Crystal	Space group	Method	Density [g cm⁻³]	E_compound − E_competing phases [meV per atom]	expt.
Y8Cu4MnFe3O20	Pm	r2SCAN+U	5.05	24	-
orthorhombic ErMnO₃	-	r2SCAN+U	8.07	20	ErMnO3 (hexagonal, P63cm): density 7.282 g/cm³ (X-ray diffraction)